Simulation summary

- CoSi2 [Fm-3m], Sb on Co's site: DFT (PBEsol) (remark: not checked against measurements) formation energy relative to that of Sb's most stable site (extreme Co-rich limit, where a native defect costs no energy) 1.72 eV, formation energy relative to that of Sb's most stable site (extreme Si-rich limit, where a native defect costs no energy) 0.44 eV, formation energy relative to that of Sb's most stable site (chemical potentials midway between their two extremes) 1.08 eV
- tetragonal molybdenum disilicide (MoSi2) [I4/mmm], antimony substituting for silicon (SbSi): RPBE (remark: not checked against measurements) formation energy relative to that of Sb's most stable site (extreme Mo-rich limit, where a native defect costs no energy) 0.00 eV, formation energy relative to that of Sb's most stable site (extreme Si-rich limit, where a native defect costs no energy) 0.08 eV, formation energy relative to that of Sb's most stable site (chemical potentials midway between their two extremes) 0.00 eV